Relaxed structures from a DFT study of In on Al's site at the perfect basal screw dislocation in AlN (P63mc)

They can include metastable forms and reference structures, such as a clean host or a free molecule. Learned potentials proposed many of the starting structures, and made any amorphous part.

The defect in the dipole's cell (Al287InN288, charge -2), relaxed in r2SCAN:
576
Lattice="16.2484 -14.9327 1.5532 16.1962 14.9327 -1.5536 0 0 12.4276" pbc="T T T"
N 22.716 7.177 -0.63
Al 10.128 7.753 -0.613
Al 22.73 5.269 -0.528
Al 20.927 7.767 -0.459
Al 11.939 10.22 -0.466
N 20.921 4.707 -0.354
Al 11.94 5.27 -0.39
N 11.925 7.163 -0.447
N 17.316 7.18 -0.359
Al 15.523 7.765 -0.36
N 15.525 9.658 -0.367
N 20.929 9.669 -0.445
Al 17.316 10.256 -0.354
N 15.531 4.681 -0.279
Al 17.322 5.284 -0.284
N 17.316 12.151 -0.288
Al 15.519 12.744 -0.271
N 11.927 2.178 -0.161
Al 20.899 2.803 -0.203
N 17.316 2.195 -0.109
Al 15.529 2.785 -0.126
N 15.558 -0.299 0.121
N 20.895 -0.317 0.145
Al 17.346 0.297 0.095
Al 11.959 0.276 0.163
Al 22.669 0.293 0.202
N 3.777 2.194 0.181
N 25.353 2.211 0.221
Al 29.063 2.808 0.185
Al 15.565 -2.197 0.264
N 11.966 -2.802 0.359
Al 20.956 -2.207 0.358
N 10.201 -0.32 0.356
N 22.726 -2.84 0.525
Al 10.177 -2.209 0.511
Al 7.443 2.772 0.512
N 10.168 -5.267 0.635
Al 22.755 -4.71 0.585
N 7.442 4.667 0.573
Al 25.463 5.264 0.619
N 26.53 -0.465 0.83
N 26.381 -5.286 0.903
Al 6.531 -4.676 0.949
Al 26.404 -2.265 0.948
Al 9.226 5.258 0.944
N 9.215 7.153 0.925
Al 23.643 7.762 0.895
N 6.517 -2.774 0.97
N 23.658 4.687 1.013
Al 23.68 2.769 1.062
N 20.007 7.19 1.107
Al 12.834 7.75 1.117
N 12.839 9.632 1.099
Al 20.017 10.252 1.123
N 28.204 -2.845 1.18
Al 4.726 -2.204 1.179
N 9.177 2.171 1.235
N 12.845 4.675 1.192
Al 20.011 5.292 1.194
N 14.628 7.165 1.194
Al 18.218 7.772 1.185
N 18.219 9.668 1.191
Al 14.621 10.251 1.187
Al 6.481 0.31 1.308
Al 28.146 0.302 1.347
N 18.217 4.694 1.274
Al 14.636 5.272 1.26
N 14.625 12.145 1.266
Al 18.217 12.738 1.274
N 4.718 -0.307 1.376
N 31.778 -0.292 1.434
N 14.625 2.188 1.444
N 19.998 2.196 1.393
Al 12.838 2.781 1.378
Al 18.221 2.794 1.422
Al 1.113 0.301 1.462
N 14.668 -12.726 1.665
Al 18.242 -12.138 1.698
N 12.876 -0.312 1.731
N 18.246 -0.296 1.674
Al 14.654 0.287 1.657
Al 20.04 0.302 1.681
N 28.173 2.214 1.711
N 18.264 -10.24 1.838
Al 14.68 -9.647 1.848
N 14.666 -2.789 1.834
Al 18.263 -2.192 1.828
N 23.479 -0.404 1.795
Al 4.684 2.795 1.775
N 12.905 -10.227 1.904
Al 20.054 -9.651 1.923
N 14.675 -7.747 1.914
Al 18.264 -7.163 1.926
N 18.266 -5.268 1.916
Al 14.667 -4.686 1.916
N 20.052 -2.786 1.923
Al 12.87 -2.211 1.886
Al 9.222 0.256 1.902
N 6.438 2.163 1.934
N 20.055 -7.76 2.009
Al 12.872 -7.167 1.992
N 12.877 -5.271 2
Al 20.063 -4.681 1.983
Al 26.331 2.753 2.024
N 9.237 -2.791 2.108
Al 23.641 -2.222 2.094
N 26.44 4.718 2.056
Al 6.509 5.257 2.114
N 9.233 -7.753 2.175
Al 23.672 -7.18 2.221
N 23.676 -5.282 2.178
Al 9.251 -4.7 2.211
Al 25.47 -4.67 2.441
N 7.45 -5.262 2.473
N 25.459 -2.768 2.51
Al 7.454 -2.207 2.514
N 10.156 4.666 2.545
N 22.705 7.2 2.459
Al 10.129 7.755 2.492
In 25.483 0.374 2.611
Al 22.702 5.302 2.566
Al 20.923 7.775 2.644
Al 11.93 10.235 2.639
N 3.813 -2.784 2.731
N 7.501 -0.307 2.717
N 20.901 4.707 2.74
Al 11.941 5.27 2.718
N 11.924 7.162 2.663
N 17.318 7.179 2.747
Al 15.525 7.766 2.746
N 15.525 9.659 2.74
N 20.924 9.674 2.661
Al 29.068 -2.196 2.761
N 22.695 2.201 2.78
Al 10.152 2.781 2.775
N 15.533 4.682 2.829
Al 17.325 5.283 2.822
Al 17.317 10.255 2.752
N 17.316 12.151 2.819
Al 15.519 12.744 2.835
N 29.065 -0.298 2.918
N 11.927 2.177 2.945
Al 20.924 2.806 2.899
N 2.024 -0.296 2.987
Al 3.805 0.302 2.977
Al 30.846 0.301 2.999
N 17.317 2.198 2.999
Al 15.531 2.785 2.981
N 17.344 -12.733 3.228
Al 15.548 -12.138 3.243
N 15.56 -0.298 3.228
Al 17.349 0.3 3.203
N 20.936 -0.285 3.293
Al 11.959 0.273 3.269
Al 22.737 0.335 3.31
N 3.776 2.192 3.287
Al 29.042 2.811 3.292
N 15.575 -10.238 3.392
Al 17.362 -9.648 3.399
N 17.359 -2.781 3.391
Al 15.566 -2.196 3.37
N 20.962 -10.241 3.475
Al 11.984 -9.645 3.488
N 17.366 -7.752 3.472
N 11.976 -7.739 3.55
Al 15.571 -7.163 3.468
N 15.573 -5.267 3.469
Al 17.365 -4.677 3.46
N 11.963 -2.81 3.466
Al 20.968 -2.179 3.474
N 10.2 -0.325 3.462
Al 20.965 -7.173 3.578
N 20.967 -5.279 3.553
Al 11.957 -4.711 3.564
Al 10.176 -2.215 3.617
Al 7.443 2.772 3.618
N 22.756 -7.779 3.748
Al 10.149 -7.229 3.742
N 10.165 -5.296 3.744
Al 22.761 -4.679 3.71
N 22.746 -2.79 3.676
N 25.369 3.019 3.693
N 7.442 4.667 3.678
Al 25.433 5.016 3.746
N 26.381 -5.286 4.011
Al 9.226 5.259 4.05
N 9.214 7.155 4.031
Al 23.655 7.707 4.006
Al 6.534 -4.694 4.058
N 6.518 -2.785 4.077
Al 26.401 -2.186 4.161
Al 23.614 2.933 4.229
N 23.51 4.829 4.157
N 20.013 7.193 4.217
Al 12.832 7.758 4.223
N 12.836 9.645 4.204
Al 20.015 10.255 4.229
N 28.19 -2.821 4.287
Al 4.728 -2.21 4.284
N 9.178 2.17 4.34
N 12.846 4.674 4.298
Al 20.02 5.294 4.304
N 14.626 7.169 4.3
Al 18.22 7.77 4.292
N 18.219 9.667 4.297
Al 14.622 10.253 4.293
Al 6.482 0.308 4.413
N 18.221 4.7 4.385
Al 14.636 5.274 4.366
N 14.628 12.145 4.373
Al 18.218 12.74 4.38
N 26.506 -0.376 4.508
N 4.719 -0.31 4.48
N 31.775 -0.291 4.533
Al 28.185 0.32 4.53
N 20.002 2.217 4.503
Al 12.839 2.781 4.484
Al 18.222 2.802 4.527
Al 1.112 0.301 4.563
N 14.626 2.188 4.551
N 14.648 -12.73 4.783
Al 18.243 -12.138 4.802
N 12.875 -0.315 4.837
N 18.249 -0.289 4.783
Al 14.653 0.287 4.763
Al 20.038 0.324 4.793
N 18.266 -10.24 4.943
N 14.667 -2.787 4.94
Al 18.264 -2.188 4.934
N 28.143 2.229 4.857
Al 4.684 2.795 4.88
N 12.884 -10.222 5.038
Al 14.669 -9.646 4.961
Al 20.055 -9.648 5.028
N 14.676 -7.747 5.022
Al 18.265 -7.162 5.032
N 18.267 -5.267 5.022
Al 14.668 -4.683 5.021
N 20.051 -2.782 5.027
Al 12.868 -2.215 4.991
N 23.721 -0.284 5.044
Al 9.222 0.254 5.007
N 6.438 2.162 5.04
N 20.057 -7.756 5.115
Al 12.876 -7.161 5.092
N 12.88 -5.267 5.107
Al 20.063 -4.676 5.088
N 9.236 -2.798 5.213
Al 23.681 -2.177 5.237
Al 26.389 2.95 5.17
Al 6.508 5.256 5.22
N 9.236 -7.823 5.293
Al 23.669 -7.183 5.328
N 23.672 -5.29 5.288
Al 9.247 -4.714 5.311
N 26.437 4.834 5.383
N 7.451 -5.287 5.584
Al 25.464 -4.693 5.551
N 25.442 -2.815 5.643
Al 7.455 -2.209 5.616
N 22.7 7.228 5.618
Al 10.131 7.751 5.601
N 10.157 4.665 5.651
Al 22.684 5.335 5.718
Al 11.928 10.244 5.745
N 3.813 -2.782 5.837
N 7.502 -0.308 5.822
Al 11.942 5.27 5.823
N 11.927 7.162 5.768
Al 20.915 7.785 5.758
N 15.526 9.66 5.847
N 20.92 9.681 5.769
Al 29.078 -2.18 5.867
Al 25.461 0.299 5.893
N 22.657 2.215 5.894
Al 10.152 2.78 5.881
N 15.533 4.684 5.936
N 20.897 4.725 5.88
Al 17.325 5.286 5.931
N 17.318 7.182 5.856
Al 15.525 7.767 5.853
Al 17.318 10.255 5.859
N 17.319 12.15 5.926
Al 15.524 12.743 5.944
Al 20.905 2.827 6.022
N 2.023 -0.295 6.091
N 29.127 -0.288 6.054
Al 3.806 0.3 6.081
Al 30.886 0.306 6.118
N 11.927 2.176 6.051
N 17.317 2.201 6.105
Al 15.53 2.787 6.086
N 17.346 -12.734 6.332
Al 15.555 -12.135 6.345
N 15.56 -0.297 6.334
Al 17.346 0.303 6.309
N 20.94 -0.292 6.391
Al 11.958 0.273 6.373
Al 22.708 0.348 6.444
N 3.777 2.191 6.392
Al 29.078 2.813 6.406
N 15.579 -10.236 6.497
Al 17.364 -9.647 6.504
N 17.358 -2.781 6.495
Al 15.565 -2.195 6.476
N 20.961 -10.241 6.58
Al 11.995 -9.602 6.633
N 17.366 -7.751 6.578
Al 15.57 -7.161 6.575
N 15.572 -5.266 6.576
Al 17.365 -4.677 6.566
N 11.964 -2.81 6.573
Al 20.961 -2.189 6.58
N 10.2 -0.325 6.566
N 25.408 2.207 6.638
N 11.986 -7.713 6.66
Al 20.966 -7.17 6.684
N 20.968 -5.275 6.659
Al 11.958 -4.711 6.67
Al 10.177 -2.215 6.719
Al 7.443 2.77 6.724
Al 10.149 -7.224 6.815
N 10.165 -5.292 6.849
Al 22.762 -4.673 6.813
N 22.743 -2.779 6.779
N 7.442 4.664 6.783
N 22.755 -7.781 6.855
Al 25.442 5.333 6.889
N 26.386 -5.292 7.119
N 9.213 7.15 7.137
Al 23.631 7.791 7.13
Al 6.532 -4.691 7.155
N 6.518 -2.782 7.18
Al 26.394 -2.182 7.224
N 23.651 4.721 7.24
Al 9.225 5.255 7.155
Al 23.672 2.813 7.317
N 20.006 7.199 7.331
Al 12.831 7.761 7.328
N 12.835 9.65 7.308
Al 20.016 10.256 7.34
N 28.182 -2.8 7.392
Al 4.728 -2.21 7.391
N 26.431 -0.308 7.419
N 9.179 2.169 7.447
N 12.845 4.673 7.404
Al 20.007 5.303 7.425
N 14.626 7.171 7.407
Al 18.216 7.775 7.403
N 18.219 9.67 7.406
Al 14.624 10.252 7.4
Al 6.482 0.307 7.519
N 18.216 4.7 7.497
Al 14.634 5.276 7.472
N 14.629 12.144 7.48
Al 18.22 12.739 7.488
N 4.72 -0.31 7.587
Al 28.181 0.302 7.611
N 19.994 2.209 7.612
Al 12.838 2.78 7.59
Al 18.216 2.8 7.637
N 31.792 -0.294 7.65
Al 1.124 0.301 7.675
N 14.624 2.188 7.656
N 14.671 -12.727 7.889
Al 18.245 -12.138 7.908
N 12.874 -0.312 7.942
N 18.246 -0.293 7.886
Al 14.652 0.288 7.868
Al 20.033 0.317 7.897
N 28.164 2.211 7.944
N 18.266 -10.24 8.049
N 14.666 -2.787 8.046
Al 18.259 -2.191 8.04
Al 4.685 2.794 7.986
Al 14.686 -9.643 8.072
Al 20.055 -9.649 8.133
N 14.676 -7.744 8.132
Al 18.264 -7.163 8.139
N 18.265 -5.269 8.128
Al 14.668 -4.682 8.129
N 20.045 -2.786 8.131
Al 12.869 -2.21 8.095
N 23.713 -0.282 8.128
Al 9.223 0.253 8.112
N 6.439 2.162 8.146
N 12.911 -10.225 8.15
N 20.056 -7.757 8.219
Al 12.875 -7.155 8.209
N 12.878 -5.263 8.222
Al 20.061 -4.68 8.194
Al 26.384 2.826 8.155
N 9.239 -2.787 8.319
Al 23.678 -2.181 8.339
Al 6.509 5.252 8.324
N 9.222 -7.709 8.429
Al 23.67 -7.183 8.432
N 23.676 -5.287 8.389
Al 9.251 -4.696 8.413
N 26.384 4.714 8.378
Al 25.468 -4.685 8.649
N 7.447 -5.241 8.701
N 25.453 -2.795 8.725
Al 7.454 -2.208 8.722
N 22.713 7.187 8.705
Al 10.131 7.746 8.703
N 10.156 4.664 8.758
Al 22.724 5.28 8.801
N 3.816 -2.782 8.947
N 7.502 -0.307 8.928
Al 25.444 0.304 8.921
Al 11.941 5.268 8.929
N 11.927 7.159 8.872
Al 20.924 7.774 8.865
N 20.928 9.674 8.878
Al 11.927 10.241 8.854
Al 29.081 -2.19 8.979
N 22.668 2.194 8.994
Al 10.152 2.779 8.988
N 15.53 4.684 9.043
N 20.921 4.713 8.973
Al 17.32 5.286 9.04
N 17.316 7.182 8.964
Al 15.523 7.767 8.961
N 15.527 9.659 8.953
Al 17.318 10.256 8.967
N 17.321 12.15 9.033
N 29.107 -0.299 9.141
Al 20.914 2.811 9.125
Al 15.525 12.743 9.052
N 2.032 -0.296 9.2
Al 3.81 0.302 9.189
Al 30.876 0.3 9.221
N 11.927 2.177 9.159
N 17.31 2.198 9.21
Al 15.525 2.787 9.193
N 17.354 -12.734 9.44
N 15.555 -0.299 9.439
Al 17.34 0.3 9.413
Al 15.565 -12.135 9.457
N 20.935 -0.301 9.489
Al 11.959 0.275 9.481
N 3.781 2.193 9.5
Al 29.07 2.8 9.51
N 15.586 -10.237 9.608
Al 17.369 -9.647 9.613
N 17.354 -2.784 9.601
Al 15.563 -2.196 9.583
Al 22.707 0.329 9.554
N 20.961 -10.242 9.686
Al 11.973 -9.64 9.717
N 17.367 -7.752 9.685
Al 15.572 -7.162 9.684
N 15.571 -5.267 9.683
Al 17.364 -4.679 9.673
N 11.967 -2.797 9.681
Al 20.956 -2.199 9.684
N 10.2 -0.32 9.675
N 25.407 2.197 9.653
N 11.961 -7.738 9.767
Al 20.965 -7.176 9.789
N 20.965 -5.282 9.763
Al 11.967 -4.69 9.78
Al 10.177 -2.208 9.827
Al 7.443 2.773 9.832
Al 10.161 -7.153 9.946
Al 22.759 -4.685 9.915
N 22.738 -2.792 9.87
N 7.442 4.668 9.892
N 22.754 -7.787 9.957
N 10.17 -5.255 9.962
Al 25.446 5.288 9.957
N 26.386 -5.298 10.216
N 9.217 7.151 10.245
Al 23.639 7.768 10.226
Al 6.528 -4.668 10.272
N 6.516 -2.769 10.294
Al 26.385 -2.195 10.323
N 23.661 4.694 10.337
Al 9.227 5.256 10.264
N 26.417 -0.317 10.41
Al 23.692 2.78 10.437
N 20.01 7.191 10.433
Al 12.832 7.753 10.432
N 12.837 9.638 10.41
Al 20.017 10.253 10.447
N 28.178 -2.804 10.501
Al 4.725 -2.203 10.5
N 12.844 4.674 10.512
Al 20.018 5.294 10.524
N 14.626 7.167 10.514
Al 18.218 7.771 10.509
N 18.22 9.667 10.513
Al 14.623 10.251 10.506
Al 6.482 0.311 10.627
N 9.178 2.172 10.555
N 18.221 4.698 10.599
Al 14.634 5.273 10.58
N 14.631 12.141 10.584
Al 18.218 12.739 10.596
N 4.719 -0.306 10.698
N 31.796 -0.294 10.748
Al 28.166 0.284 10.712
N 19.985 2.204 10.707
Al 12.838 2.78 10.698
Al 18.212 2.798 10.74
Al 1.125 0.301 10.778
N 14.625 2.189 10.765
N 14.667 -12.73 10.992
Al 18.249 -12.137 11.016
N 18.235 -0.298 10.986
Al 14.654 0.288 10.977
Al 20.018 0.31 10.993
N 28.157 2.195 11.04
Al 18.258 -2.195 11.146
N 12.875 -0.308 11.052
Al 4.684 2.796 11.096
N 12.891 -10.233 11.24
N 18.27 -10.24 11.157
Al 20.057 -9.65 11.241
Al 14.675 -9.647 11.173
N 14.671 -7.749 11.235
Al 18.264 -7.165 11.246
N 18.262 -5.272 11.234
Al 14.668 -4.684 11.236
N 14.665 -2.788 11.155
N 20.041 -2.798 11.233
Al 12.871 -2.205 11.206
N 23.694 -0.306 11.202
Al 9.223 0.257 11.222
Al 26.382 2.826 11.215
N 20.057 -7.76 11.326
Al 12.872 -7.164 11.312
N 12.877 -5.27 11.324
Al 20.059 -4.688 11.3
N 6.438 2.165 11.254
N 9.235 -2.779 11.429
Al 23.667 -2.207 11.437
N 26.398 4.712 11.433
Al 6.509 5.255 11.436
N 9.236 -7.739 11.511
Al 23.668 -7.198 11.535
N 23.669 -5.312 11.487
Al 9.247 -4.682 11.528
Al 25.457 -4.712 11.744
N 7.45 -5.256 11.8
N 25.432 -2.84 11.799
Al 7.453 -2.197 11.834
Al 25.441 0.275 11.947
N 10.156 4.665 11.867
N 7.502 -0.3 12.039
N 3.814 -2.783 12.054
Al 29.08 -2.186 12.091
N 22.632 2.165 12.082
Al 10.152 2.782 12.097
N 29.138 -0.297 12.226
N 2.025 -0.295 12.31
Al 3.805 0.304 12.299
Al 30.885 0.307 12.318
N 17.354 -12.733 12.545
Al 15.563 -12.134 12.561
N 15.584 -10.236 12.706
Al 17.368 -9.647 12.718
N 17.358 -2.784 12.711
N 20.961 -10.24 12.796
Al 11.979 -9.639 12.821
N 17.367 -7.752 12.792
Al 15.57 -7.163 12.789
N 15.572 -5.268 12.79
Al 17.365 -4.679 12.781
N 11.965 -7.739 12.871
Al 20.961 -7.181 12.898
N 20.956 -5.292 12.872
Al 11.965 -4.697 12.885
Al 10.16 -7.171 13.05
N 22.756 -7.781 13.071
